InGa3P4 [P3m1] was studied in GFN1-xTB (tight binding), where its volume per atom equals 23.2 Å^3/atom.